Compound  Symmetry  Method  Remark  Mixing energy relative to HfS2 and HfSe2 in the P-3m1 structure [meV/atom]
HfSeS  C2/m  r²SCAN+rVV10  doubtful: it includes the strain energy of another functional's geometry  0.283